Computed values

- alpha-MnSe (Fm-3m): r2SCAN+U net magnetization 0.00 μB per atom